Relaxed structures from a DFT study of Ta on Os's site at the I2 stacking fault on (0001) in Os (P63/mmc)

They can include metastable forms and reference structures, such as a clean host or a free molecule. Learned potentials proposed many of the starting structures, and made any amorphous part.

A guest at one site (Os143Ta), relaxed in r2SCAN:
144
Lattice="8.2144 -4.7426 0 0 9.4852 0 -1.3691 -0.7904 25.9871" pbc="T T T"
Os 6.845 -3.952 2.11
Os 2.737 -1.582 2.109
Os 5.476 -1.582 2.111
Os 1.368 0.79 2.121
Os 4.106 0.791 2.111
Os 6.844 0.79 2.113
Os -0.001 3.161 2.109
Os 2.738 3.161 2.111
Os 5.475 3.161 2.11
Os 1.368 5.533 2.111
Os 4.106 5.532 2.113
Os 0 7.904 2.11
Os 4.107 -2.373 4.27
Os 6.844 -2.371 4.276
Os 0 0 4.27
Os 2.737 0 4.27
Os 5.477 -0.001 4.269
Os 1.368 2.371 4.27
Os 4.107 2.371 4.275
Os 6.843 2.369 4.269
Os -0.001 4.744 4.27
Os 2.738 4.744 4.269
Os 5.473 4.741 4.269
Os 1.369 7.112 4.276
Os 6.843 -3.946 6.428
Os 2.735 -1.586 6.429
Os 5.478 -1.582 6.443
Os 1.37 0.791 6.447
Os 4.11 0.796 6.43
Os 6.846 0.79 6.438
Os -0.006 3.162 6.429
Os 2.744 3.162 6.43
Os 5.475 3.161 6.443
Os 1.369 5.535 6.443
Os 4.108 5.534 6.438
Os 0.004 7.899 6.428
Os 4.108 -2.371 8.576
Os 6.855 -2.376 8.589
Os -0.007 -0.004 8.564
Os 2.747 -0.004 8.567
Os 5.477 0.001 8.575
Os 1.37 2.381 8.567
Os 4.1 2.367 8.588
Os 6.847 2.372 8.575
Os 0.001 4.743 8.576
Os 2.74 4.743 8.575
Os 5.478 4.743 8.575
Os 1.37 7.125 8.589
Os 6.798 -3.963 10.748
Os 2.766 -1.616 10.749
Os 5.468 -1.579 10.742
Os 4.148 0.779 10.75
Os 6.839 0.788 10.741
Os -0.017 3.203 10.749
Os 2.748 3.203 10.75
Os 5.478 3.163 10.742
Os 1.367 5.525 10.742
Os 4.102 5.529 10.741
Os -0.033 7.869 10.748
Ta 1.363 0.787 10.782
Os 5.503 -3.147 13.006
Os 1.376 -0.827 13.031
Os 4.099 -0.784 12.996
Os 6.849 -0.812 13.004
Os -0.029 1.605 13.031
Os 2.772 1.6 13.028
Os 5.458 1.595 13.004
Os 1.371 3.942 12.996
Os 4.111 3.93 13.004
Os 6.858 3.96 12.999
Os 0.026 6.339 13.006
Os 2.722 6.337 13.004
Os 4.105 -2.373 15.166
Os 6.839 -2.369 15.175
Os -0.001 -0.001 15.169
Os 2.738 -0.001 15.17
Os 5.476 0.001 15.167
Os 1.368 2.371 15.17
Os 4.11 2.373 15.176
Os 6.846 2.369 15.166
Os -0.003 4.741 15.166
Os 2.739 4.741 15.167
Os 5.475 4.744 15.166
Os 1.368 7.107 15.175
Os 5.474 -3.162 17.307
Os 1.368 -0.79 17.311
Os 4.107 -0.79 17.301
Os 6.844 -0.789 17.306
Os 0 1.58 17.311
Os 2.737 1.58 17.312
Os 5.478 1.58 17.306
Os 1.369 3.952 17.301
Os 4.108 3.954 17.306
Os 6.846 3.953 17.301
Os -0.001 6.322 17.307
Os 2.739 6.321 17.306
Os 4.108 -2.37 19.475
Os 6.845 -2.371 19.473
Os -0.001 0 19.476
Os 2.74 0 19.474
Os 5.476 0 19.477
Os 1.37 2.373 19.474
Os 4.108 2.372 19.472
Os 6.847 2.373 19.475
Os 0.001 4.743 19.475
Os 2.738 4.743 19.477
Os 5.478 4.743 19.475
Os 1.369 7.114 19.473
Os 5.477 -3.161 21.634
Os 1.37 -0.79 21.633
Os 4.108 -0.79 21.631
Os 6.846 -0.79 21.632
Os 0.001 1.581 21.633
Os 2.739 1.581 21.634
Os 5.477 1.581 21.632
Os 1.37 3.953 21.631
Os 4.108 3.953 21.632
Os 6.846 3.953 21.633
Os 0.001 6.324 21.634
Os 2.739 6.323 21.632
Os 4.107 -2.371 23.786
Os 6.845 -2.371 23.784
Os 0 0 23.787
Os 2.739 0 23.785
Os 5.476 0 23.788
Os 1.369 2.372 23.785
Os 4.107 2.371 23.785
Os 6.846 2.371 23.786
Os 0 4.743 23.786
Os 2.738 4.742 23.788
Os 5.476 4.743 23.786
Os 1.369 7.114 23.784
Os 5.477 -3.162 25.946
Os 1.368 -0.79 25.943
Os 4.107 -0.79 25.945
Os 6.845 -0.791 25.945
Os 0 1.58 25.943
Os 2.737 1.58 25.947
Os 5.477 1.581 25.945
Os 1.369 3.952 25.945
Os 4.107 3.953 25.945
Os 6.846 3.953 25.943
Os 0 6.324 25.946
Os 2.738 6.323 25.945

A guest at one site (Os143Ta), relaxed in r2SCAN:
144
Lattice="8.2144 -4.7426 0 0 9.4852 0 -1.3691 -0.7904 25.9871" pbc="T T T"
Os 6.845 -3.953 2.113
Os 2.736 -1.581 2.113
Os 5.475 -1.581 2.108
Os 1.368 0.79 2.113
Os 4.107 0.791 2.108
Os 6.845 0.789 2.107
Os -0.001 3.16 2.113
Os 2.738 3.161 2.108
Os 5.476 3.162 2.112
Os 1.368 5.532 2.108
Os 4.106 5.533 2.107
Os -0.001 7.904 2.113
Os 4.105 -2.371 4.272
Os 6.849 -2.362 4.26
Os -0.001 -0.001 4.285
Os 2.744 -0.009 4.261
Os 5.476 0 4.269
Os 1.364 2.38 4.261
Os 4.108 2.372 4.271
Os 6.834 2.369 4.261
Os -0.001 4.74 4.272
Os 2.737 4.742 4.269
Os 5.469 4.734 4.261
Os 1.379 7.112 4.26
Os 6.834 -3.944 6.418
Os 2.732 -1.578 6.443
Os 5.475 -1.581 6.439
Os 1.382 0.798 6.417
Os 4.107 0.792 6.439
Os 6.847 0.79 6.439
Os 0 3.155 6.443
Os 2.74 3.161 6.439
Os 5.483 3.166 6.443
Os 1.368 5.532 6.439
Os 4.107 5.534 6.439
Os 0.001 7.89 6.418
Os 4.107 -2.37 8.582
Os 6.845 -2.35 8.586
Ta 0 0 8.609
Os 2.758 -0.009 8.586
Os 5.477 0.001 8.585
Os 1.371 2.393 8.586
Os 4.109 2.372 8.581
Os 6.83 2.36 8.586
Os 0.002 4.742 8.582
Os 2.739 4.743 8.585
Os 5.459 4.735 8.586
Os 1.387 7.102 8.586
Os 2.724 -1.581 10.744
Os 5.468 -1.594 10.748
Os 4.095 0.801 10.748
Os 6.856 0.789 10.749
Os -0.007 3.149 10.744
Os 2.742 3.146 10.748
Os 5.48 3.164 10.744
Os 1.353 5.532 10.748
Os 4.111 5.543 10.749
Os 6.803 -3.931 10.79
Os 1.405 0.811 10.793
Os -0.003 7.857 10.79
Os 5.472 -3.156 13.004
Os 1.363 -0.782 13.002
Os 4.12 -0.782 13.012
Os 6.841 -0.783 13.01
Os 0.004 1.572 13.002
Os 2.744 1.584 13.002
Os 5.483 1.574 13.011
Os 1.382 3.959 13.012
Os 4.104 3.961 13.011
Os 6.858 3.96 13.004
Os 0.003 6.317 13.004
Os 2.742 6.316 13.01
Os 4.104 -2.37 15.166
Os 6.843 -2.372 15.17
Os -0.001 0 15.167
Os 2.738 -0.001 15.169
Os 5.475 -0.001 15.164
Os 1.368 2.371 15.169
Os 4.108 2.372 15.166
Os 6.845 2.37 15.169
Os -0.001 4.739 15.166
Os 2.737 4.742 15.164
Os 5.475 4.743 15.169
Os 1.367 7.112 15.17
Os 5.476 -3.161 17.304
Os 1.369 -0.792 17.306
Os 4.107 -0.789 17.309
Os 6.844 -0.791 17.307
Os -0.001 1.582 17.306
Os 2.738 1.581 17.303
Os 5.477 1.58 17.307
Os 1.37 3.951 17.309
Os 4.107 3.953 17.307
Os 6.844 3.951 17.306
Os 0 6.323 17.304
Os 2.737 6.323 17.307
Os 4.108 -2.37 19.472
Os 6.846 -2.372 19.474
Os 0 0 19.472
Os 2.739 0.001 19.472
Os 5.477 0 19.47
Os 1.37 2.371 19.472
Os 4.109 2.372 19.474
Os 6.847 2.372 19.474
Os 0.001 4.743 19.472
Os 2.739 4.743 19.47
Os 5.478 4.744 19.474
Os 1.369 7.115 19.474
Os 5.477 -3.16 21.63
Os 1.37 -0.791 21.63
Os 4.108 -0.79 21.631
Os 6.846 -0.79 21.63
Os 0 1.582 21.63
Os 2.74 1.582 21.629
Os 5.477 1.581 21.63
Os 1.37 3.953 21.631
Os 4.108 3.952 21.63
Os 6.846 3.953 21.634
Os 0.002 6.323 21.63
Os 2.738 6.324 21.63
Os 4.107 -2.371 23.784
Os 6.845 -2.372 23.786
Os 0 0 23.782
Os 2.738 0.001 23.784
Os 5.477 0 23.783
Os 1.37 2.371 23.784
Os 4.108 2.372 23.786
Os 6.846 2.372 23.783
Os 0 4.742 23.784
Os 2.738 4.743 23.783
Os 5.477 4.743 23.783
Os 1.368 7.114 23.786
Os 5.477 -3.161 25.941
Os 1.368 -0.792 25.942
Os 4.107 -0.79 25.944
Os 6.845 -0.791 25.942
Os -0.001 1.581 25.942
Os 2.738 1.581 25.941
Os 5.476 1.582 25.942
Os 1.369 3.952 25.944
Os 4.108 3.951 25.942
Os 0.001 6.324 25.941
Os 2.738 6.324 25.942
Os 6.845 3.952 25.951

A guest at one site (Os143Ta), relaxed in r2SCAN:
144
Lattice="8.2144 -4.7426 0 0 9.4852 0 -1.3691 -0.7904 25.9871" pbc="T T T"
Os 6.839 -3.945 2.102
Os 2.733 -1.59 2.102
Os 5.476 -1.582 2.109
Os 1.369 0.79 2.125
Os 4.112 0.797 2.102
Os 6.844 0.79 2.109
Os -0.01 3.162 2.102
Os 2.747 3.162 2.102
Os 5.475 3.161 2.109
Os 1.368 5.533 2.109
Os 4.106 5.532 2.109
Os 0.003 7.895 2.102
Os -0.017 -0.01 4.246
Os 2.753 -0.01 4.247
Os 1.368 2.389 4.247
Os 4.108 -2.369 4.27
Os 6.848 -2.373 4.275
Os 5.473 -0.004 4.27
Os 4.103 2.369 4.275
Os 6.842 2.374 4.269
Os 0.002 4.743 4.27
Os 2.733 4.742 4.27
Os 5.477 4.738 4.269
Os 1.369 7.117 4.275
Os 6.824 -3.943 6.444
Os 2.742 -1.605 6.445
Os 5.477 -1.581 6.445
Ta 1.371 0.791 6.447
Os 4.129 0.8 6.444
Os 6.846 0.791 6.447
Os -0.019 3.177 6.445
Os 2.757 3.176 6.444
Os 5.476 3.162 6.446
Os 1.369 5.534 6.445
Os 4.108 5.533 6.447
Os -0.002 7.881 6.444
Os 4.11 -2.369 8.591
Os 6.852 -2.373 8.586
Os -0.014 -0.008 8.611
Os 2.754 -0.008 8.61
Os 5.477 -0.002 8.591
Os 1.37 2.389 8.61
Os 4.104 2.369 8.587
Os 6.845 2.374 8.591
Os 0.003 4.744 8.591
Os 2.737 4.744 8.591
Os 5.478 4.741 8.591
Os 1.37 7.12 8.586
Os 5.472 -1.583 10.748
Os 1.365 0.788 10.724
Os 5.473 3.16 10.75
Os 1.365 5.531 10.748
Os 6.832 -3.951 10.766
Os 2.736 -1.592 10.767
Os 4.113 0.79 10.766
Os 6.841 0.788 10.754
Os -0.011 3.166 10.767
Os 2.741 3.167 10.766
Os 4.102 5.53 10.754
Os -0.006 7.893 10.766
Os 5.482 -3.161 13.006
Os 1.373 -0.792 13.009
Os 4.109 -0.787 13.004
Os 6.852 -0.788 13.005
Os 0.001 1.585 13.009
Os 2.745 1.585 13.01
Os 5.477 1.581 13.004
Os 1.373 3.952 13.004
Os 4.108 3.953 13.004
Os 6.854 3.957 13.005
Os 0.004 6.328 13.006
Os 2.744 6.328 13.005
Os 4.106 -2.372 15.167
Os 6.844 -2.372 15.166
Os 0 0 15.166
Os 2.736 0 15.165
Os 5.476 0 15.167
Os 1.368 2.37 15.165
Os 4.106 2.371 15.166
Os 6.844 2.37 15.166
Os -0.001 4.742 15.167
Os 2.737 4.742 15.167
Os 5.475 4.742 15.166
Os 1.368 7.113 15.166
Os 5.476 -3.162 17.305
Os 1.369 -0.791 17.304
Os 4.107 -0.791 17.304
Os 6.844 -0.79 17.304
Os -0.001 1.581 17.304
Os 2.737 1.58 17.305
Os 5.476 1.58 17.304
Os 1.369 3.952 17.304
Os 4.107 3.953 17.304
Os 6.845 3.952 17.304
Os -0.001 6.323 17.305
Os 2.738 6.322 17.304
Os 4.108 -2.371 19.47
Os 6.846 -2.371 19.47
Os 0.001 0 19.473
Os 2.739 0.001 19.47
Os 5.477 0 19.471
Os 1.37 2.371 19.47
Os 4.108 2.372 19.469
Os 6.847 2.372 19.471
Os 0.001 4.743 19.47
Os 2.739 4.743 19.471
Os 5.478 4.744 19.471
Os 1.37 7.114 19.47
Os 5.477 -3.161 21.629
Os 1.37 -0.79 21.628
Os 4.108 -0.79 21.628
Os 6.846 -0.79 21.628
Os 0.001 1.581 21.628
Os 2.739 1.582 21.629
Os 5.477 1.582 21.628
Os 1.37 3.953 21.628
Os 4.108 3.953 21.628
Os 6.846 3.953 21.628
Os 0.001 6.323 21.629
Os 2.739 6.324 21.628
Os 4.107 -2.371 23.782
Os 6.845 -2.372 23.781
Os 0.001 0 23.787
Os 2.738 0.001 23.781
Os 5.477 0 23.783
Os 1.37 2.37 23.781
Os 4.107 2.371 23.781
Os 6.847 2.371 23.781
Os 0 4.743 23.782
Os 2.739 4.743 23.783
Os 5.477 4.744 23.781
Os 1.368 7.113 23.781
Os 5.476 -3.162 25.943
Os 1.369 -0.791 25.943
Os 4.108 -0.791 25.94
Os 6.845 -0.789 25.94
Os 0 1.581 25.943
Os 2.738 1.581 25.943
Os 5.475 1.58 25.94
Os 1.369 3.953 25.94
Os 4.106 3.952 25.94
Os 6.845 3.952 25.943
Os 0 6.323 25.943
Os 2.739 6.323 25.94

A guest at one site (Os143Ta), relaxed in r2SCAN:
144
Lattice="8.2144 -4.7426 0 0 9.4852 0 -1.3691 -0.7904 25.9871" pbc="T T T"
Os 6.823 -3.944 2.116
Os 2.741 -1.606 2.116
Os 5.475 -1.582 2.115
Ta 1.369 0.79 2.118
Os 4.128 0.798 2.116
Os 6.844 0.79 2.115
Os -0.02 3.176 2.116
Os 2.755 3.176 2.116
Os 5.476 3.161 2.115
Os 1.368 5.532 2.115
Os 4.106 5.532 2.115
Os -0.004 7.881 2.116
Os 4.108 -2.37 4.282
Os 6.849 -2.374 4.276
Os -0.017 -0.01 4.305
Os 2.752 -0.01 4.304
Os 5.474 -0.003 4.283
Os 1.367 2.388 4.304
Os 4.102 2.368 4.276
Os 6.842 2.374 4.283
Os 0.002 4.742 4.282
Os 2.734 4.742 4.283
Os 5.477 4.739 4.283
Os 1.369 7.118 4.276
Os 5.477 -1.582 6.449
Os 1.369 0.791 6.436
Os 1.369 5.534 6.449
Os 6.841 -3.944 6.458
Os 2.734 -1.589 6.459
Os 4.112 0.798 6.458
Os 6.846 0.791 6.452
Os -0.009 3.162 6.459
Os 2.748 3.162 6.458
Os 5.475 3.161 6.45
Os 4.107 5.533 6.452
Os 0.005 7.896 6.458
Os 4.109 -2.371 8.592
Os 6.847 -2.371 8.59
Os 0.001 0.001 8.589
Os 2.739 0.001 8.59
Os 5.478 0 8.592
Os 1.37 2.371 8.59
Os 4.108 2.372 8.591
Os 6.845 2.372 8.592
Os 0.001 4.744 8.592
Os 2.739 4.744 8.592
Os 5.477 4.743 8.592
Os 1.37 7.115 8.59
Os 1.363 0.787 10.739
Os 6.84 0.787 10.748
Os 4.102 5.53 10.748
Os 6.842 -3.957 10.753
Os 2.736 -1.583 10.754
Os 5.469 -1.58 10.752
Os 4.104 0.785 10.753
Os -0.003 3.161 10.754
Os 2.732 3.162 10.753
Os 5.475 3.161 10.754
Os 1.366 5.526 10.752
Os -0.006 7.904 10.753
Os 5.484 -3.157 13.005
Os 1.376 -0.793 13.004
Os 4.11 -0.79 12.999
Os 6.851 -0.792 13.002
Os 0.002 1.588 13.004
Os 2.745 1.585 13.005
Os 5.478 1.587 13.001
Os 1.371 3.955 12.999
Os 4.113 3.95 13.001
Os 6.848 3.954 13
Os 0.008 6.328 13.005
Os 2.74 6.329 13.002
Os 4.106 -2.372 15.161
Os 6.844 -2.372 15.161
Os 0 0 15.163
Os 2.737 0 15.162
Os 5.475 -0.001 15.162
Os 1.369 2.37 15.162
Os 4.106 2.371 15.161
Os 6.845 2.37 15.161
Os -0.001 4.742 15.161
Os 2.737 4.742 15.162
Os 5.475 4.743 15.161
Os 1.368 7.113 15.161
Os 5.476 -3.162 17.301
Os 1.368 -0.79 17.3
Os 4.107 -0.79 17.299
Os 6.844 -0.79 17.3
Os -0.001 1.58 17.3
Os 2.738 1.581 17.302
Os 5.477 1.58 17.299
Os 1.369 3.952 17.299
Os 4.107 3.953 17.299
Os 6.846 3.952 17.298
Os 0 6.324 17.301
Os 2.738 6.323 17.3
Os 4.108 -2.371 19.465
Os 6.845 -2.372 19.464
Os 0.001 0.001 19.475
Os 2.738 0.002 19.465
Os 5.477 0.001 19.468
Os 1.371 2.37 19.465
Os 4.108 2.372 19.464
Os 6.848 2.372 19.465
Os 0.001 4.743 19.465
Os 2.739 4.743 19.468
Os 5.478 4.745 19.465
Os 1.369 7.114 19.464
Os 5.477 -3.161 21.627
Os 1.37 -0.79 21.626
Os 4.109 -0.79 21.623
Os 6.846 -0.789 21.623
Os 0.001 1.582 21.626
Os 2.74 1.582 21.627
Os 5.476 1.581 21.623
Os 1.37 3.954 21.623
Os 4.107 3.952 21.623
Os 6.846 3.953 21.627
Os 0.001 6.323 21.627
Os 2.74 6.323 21.623
Os 4.108 -2.372 23.781
Os 6.835 -2.371 23.771
Os 0.001 0 23.794
Os 2.743 0.008 23.772
Os 5.476 0 23.781
Os 1.379 2.372 23.772
Os 4.107 2.371 23.781
Os 6.85 2.362 23.772
Os 0 4.744 23.781
Os 2.738 4.743 23.781
Os 5.471 4.751 23.772
Os 1.364 7.105 23.771
Os 2.74 -3.16 25.94
Os 5.481 -3.164 25.947
Os 1.384 -0.8 25.919
Os 4.106 -0.793 25.94
Os -0.001 1.598 25.919
Os 2.733 1.578 25.948
Os 5.474 1.583 25.94
Os 4.108 3.949 25.94
Os 6.83 3.943 25.918
Os -1.367 3.953 25.94
Os 1.366 3.952 25.94
Os 0 6.328 25.947

A guest at one site (Os143Ta), relaxed in r2SCAN:
144
Lattice="8.2144 -4.7426 0 0 9.4852 0 -1.3691 -0.7904 25.9871" pbc="T T T"
Os 6.829 -3.943 2.143
Os 2.734 -1.58 2.116
Os 5.474 -1.584 2.123
Os 1.384 0.799 2.145
Os 4.105 0.793 2.123
Os 6.848 0.79 2.123
Os -0.001 3.157 2.116
Os 2.74 3.158 2.123
Os 5.479 3.163 2.115
Os 1.365 5.532 2.123
Os 4.108 5.535 2.123
Os 0 7.885 2.143
Os 4.105 -2.371 4.281
Os 6.849 -2.363 4.291
Os -0.001 -0.001 4.266
Os 2.743 -0.009 4.29
Os 5.475 -0.001 4.282
Os 1.364 2.38 4.29
Os 4.107 2.371 4.282
Os 6.834 2.37 4.291
Os -0.001 4.741 4.281
Os 2.737 4.742 4.282
Os 5.47 4.734 4.291
Os 1.378 7.113 4.291
Os 6.846 -3.952 6.449
Os 2.738 -1.581 6.449
Os 1.369 0.79 6.45
Os 0 3.162 6.449
Os 5.477 3.162 6.449
Os 0.001 7.904 6.449
Os 5.476 -1.58 6.451
Os 4.109 0.791 6.452
Os 6.845 0.79 6.451
Os 2.739 3.163 6.452
Os 1.37 5.532 6.451
Os 4.106 5.533 6.451
Os 4.108 -2.371 8.59
Os 6.847 -2.37 8.591
Os 0 0 8.584
Os 2.739 -0.001 8.59
Os 5.477 0.001 8.589
Os 1.369 2.372 8.59
Os 4.109 2.372 8.59
Os 6.845 2.373 8.59
Os 0.001 4.743 8.59
Os 2.739 4.743 8.589
Os 5.477 4.742 8.59
Os 1.371 7.115 8.591
Os 6.839 -3.952 10.749
Os 2.732 -1.583 10.747
Os 5.472 -1.585 10.748
Os 4.102 0.789 10.749
Os 6.842 0.788 10.749
Os -0.005 3.158 10.747
Os 2.735 3.158 10.749
Os 5.472 3.159 10.748
Os 1.364 5.531 10.748
Os 4.104 5.531 10.749
Os -0.003 7.898 10.749
Os 1.366 0.789 10.75
Os 5.48 -3.158 12.999
Os 1.372 -0.788 12.999
Os 4.112 -0.787 13.001
Os 6.849 -0.786 13
Os 0.004 1.583 12.999
Os 2.741 1.583 12.998
Os 5.481 1.582 13
Os 1.374 3.955 13.001
Os 4.11 3.955 13
Os 6.851 3.955 13.005
Os 0.005 6.325 12.999
Os 2.744 6.324 13
Os 4.106 -2.372 15.159
Os 6.844 -2.372 15.16
Os -0.002 -0.001 15.16
Os 2.737 0 15.159
Os 5.475 -0.001 15.159
Os 1.368 2.37 15.159
Os 4.106 2.371 15.16
Os 6.844 2.371 15.159
Os -0.001 4.741 15.159
Os 2.737 4.742 15.159
Os 5.476 4.742 15.159
Os 1.368 7.113 15.16
Os 5.476 -3.161 17.296
Os 1.368 -0.792 17.297
Os 4.107 -0.79 17.298
Os 6.845 -0.791 17.297
Os -0.002 1.581 17.297
Os 2.738 1.581 17.297
Os 5.475 1.581 17.296
Os 1.369 3.952 17.298
Os 4.107 3.951 17.296
Os 6.845 3.952 17.305
Os 0 6.323 17.296
Os 2.737 6.323 17.297
Os 4.107 -2.37 19.463
Os 6.846 -2.372 19.467
Os 0.001 0.001 19.467
Os 2.74 0.001 19.463
Os 5.477 0 19.463
Os 1.371 2.372 19.463
Os 4.109 2.372 19.466
Os 6.846 2.371 19.467
Os 0.001 4.742 19.463
Os 2.739 4.744 19.463
Os 5.477 4.743 19.467
Os 1.369 7.115 19.467
Os 5.481 -3.152 21.617
Os 1.376 -0.797 21.617
Os 4.108 -0.79 21.623
Os 6.846 -0.791 21.626
Os -0.002 1.591 21.617
Os 2.739 1.582 21.626
Os 5.468 1.58 21.617
Os 4.102 3.945 21.617
Os 1.37 3.953 21.623
Os 6.846 3.952 21.639
Os 0.011 6.322 21.617
Os 2.738 6.324 21.626
Os 4.106 -2.373 23.78
Os 6.845 -2.376 23.786
Os 0.015 0.009 23.757
Os 2.737 0.003 23.78
Os 5.479 0 23.78
Os 1.371 2.369 23.78
Os 4.112 2.374 23.786
Os 6.846 2.355 23.759
Os -0.002 4.742 23.78
Os 2.74 4.745 23.78
Os 5.462 4.752 23.759
Os 1.365 7.116 23.786
Os 5.473 -3.137 25.947
Os 1.391 -0.8 25.947
Os 4.107 -0.79 25.947
Os 6.846 -0.79 25.947
Os 0.003 1.604 25.947
Os 2.738 1.581 25.947
Os 5.458 1.566 25.947
Os 4.085 3.943 25.947
Os 1.369 3.952 25.947
Os 0.02 6.308 25.947
Os 2.739 6.324 25.947
Ta 6.844 3.951 25.951
